First-principles data

At the PET-MAD-S 1.6 (machine-learned potential) level, AgBS2 in R3c shows an E_form of -0.40 eV per atom.

At the PBEsol level, hexagonal Sr2Pt3Zn6 in #189 (remark: without LO-TO splitting) shows a maximum zone-center phonon frequency (no LO-TO splitting) of 217 cm-1.

At the r2SCAN level, triclinic SrMg5TeSe5 in #1 shows an average volume per atom of 23.2 Å³/atom.

According to HSE06, an orthorhombic LaCN2F(100) slab in #63 (5.8 Å film) has a surface energy σ of 0.75 J/m2.

According to r2SCAN+D3(BJ)-ATM, PtSeTe in C2/m has an average DOS within approximately ±0.4 eV of the Fermi level of 0.310 states/eV per atom.

According to rVV10, monoclinic ordered W0.4Mo0.6Se2 in #8 has a hole eff. mass (directional harmonic avg.) of 0.940 m₀.

At the r2SCAN level, tetragonal SrCa4Mg in #123 shows an E_form of -0.02 eV per atom.

At the r2SCAN+D3(BJ)-ATM level, neutral H in an interstitial position (H_i) in trigonal ordered ZnSe0.125Te0.875 in #156 (48-atom cell) (remark: doubtful: the moment doesn't fit the electron count, so bands are partly filled on this k-mesh) shows a net magnetic moment of the simulation cell (spin only) of 0.645 μB and a largest local magnetic moment (spin contribution) of 0.184 μB.

As measured, CaTiO3 (Pnma) has a band gap of 3.4 eV. At the HSE06 level, orthorhombic CaTiO3 in Pnma shows a calculated largest energy gap near the Fermi level of 3.952 eV and a calculated energy gap between occupied and unoccupied states of 3.952 eV.

According to LDA, a trigonal Cs2ScCoBr6(10-10) slab in #164 (19.7 Å film) has an ionization potential (IP) of 3.23 eV.

At the PBEsol level, an In-for-Mg substitution (In_Mg) (site 1 of 2) in beta-MgMoO4 (1 in 4) shows a net magnetic moment of the simulation cell (spin only) of 0.992 μB and a largest local magnetic moment (spin contribution) of 0.176 μB.

At the r2SCAN level, the (11-20) surface of HfIrGe in P63mc (10.6 Å film) (remark: doubtful: the cells may differ in a second way, such as a distortion that only some of them made, so their differences needn't come from the stated change) shows a surface energy σ of 1.50 J/m2.

According to AM05, a Si-for-P substitution (Si_P) in monoclinic ScAgP2O7 in #5 (1 in 6) (remark: doubtful: it includes the strain energy of another functional's geometry) has a substitution energy of -0.06 eV.

According to PBEsol+DMFT, a (010) film of Co2Ni3As2 (about 11 Å thick (on the ordered crystal's own axes), with Fe for the outermost Co) has a max. long-lived d moment (PM state) of 2.312 μB and a largest instantaneous d-shell magnetic moment of 2.586 μB.

At the HSE06 level, a neutral Zn vacancy (V_Zn) (8-fold site) in tetragonal Ca2Au4Zn3Sn in #115 (30-atom cell) shows an average DOS within approximately ±0.4 eV of the Fermi level of 0.339 states/eV per atom.

According to mBEEF, monoclinic ordered Cs0.6Rb0.4I in #12 (remark: doubtful: it includes the strain energy of another functional's geometry) has an E_form of -1.85 eV per atom.

According to r2SCAN, an orthorhombic BeZn4Se3Te2(100) slab in #44 (8.1 Å film) has an E_vac − E_CBM of 3.34 eV.

At the rMS-RPBEl level, an orthorhombic CsHg2GaTe4(001) slab in #23 (4.7 Å film) shows an E_vac − E_CBM of 2.88 eV.

According to HISS+SOC, a tetragonal MoPtPdNi(110) slab in #99 (5.7 Å film) has a calculated bandgap of 0.00 eV.

According to OFR2, cubic Te in #221 has an average DOS within approximately ±0.2 eV of the Fermi level of 0.579 states/eV per atom and an average v_F of 15.13 10⁵ m/s.

According to PBEsol, the (11-20) surface of KCaSbI6 in P312 (11.8 Å film) has an E_vac − E_CBM of 4.29 eV.

According to HSE06, tetragonal ordered Ta1.75Nb0.25Au in #107 has an E_form of -0.15 eV per atom.

At the rVV10 level, a neutral Sn-on-Cd antisite (Sn_Cd) in monoclinic CdSn3O4 in #11 (32-atom cell, from the pure elements) shows an E_form of -1.29 eV.

According to AM05, a neutral vanadium-on-Cr antisite (14-fold site) in tetragonal V2Cr3 in #139 (25-atom cell) has an average DOS within approximately ±0.4 eV of the Fermi level of 0.870 states/eV per atom.

According to PBEsol, a neutral P vacancy (V_P) (next to 1 Pd and 3 Si) in orthorhombic PdSi2P3 in #44 (30-atom cell, from the pure elements) has an E_form of 2.83 eV.

At the BEEF-vdW level, IrRh6Zn in P4/mmm shows an average DOS within approximately ±0.4 eV of the Fermi level of 1.097 states/eV per atom.

At the HISS level, a sheet of Pb2CdO2I2 in C2/m (1 layer) shows a calculated bandgap of 3.78 eV.

According to optPBE-vdW, the (100) surface of WTi2VO8 in Cmmm (9.8 Å film) (remark: not the ground state; doubtful: it includes the strain energy of another functional's geometry) has a surface energy σ of 1.08 J/m2.

According to PBEsol, an orthorhombic CsLi2Sb(100) slab in #59 (4.8 Å film) has an E_vac − E_CBM of 1.84 eV.

At the v2-sregTM level, a (010) film of ScBiS2 (about 7 Å thick ({11-20} on the underlying hexagonal axes)) shows an ionization potential (IP) of 4.05 eV.

According to HLE17, a neutral K vacancy (V_K) (site 1 of 2) in monoclinic K2NaInI4 in #10 (32-atom cell) has a calculated largest energy gap near the Fermi level of 3.034 eV and a calculated energy gap between occupied and unoccupied states of 0.416 eV.

At the PBEsol level, a monoclinic Ag2Al(010) slab in #8 (7.3 Å film) shows an E_vac − E_F of 4.39 eV.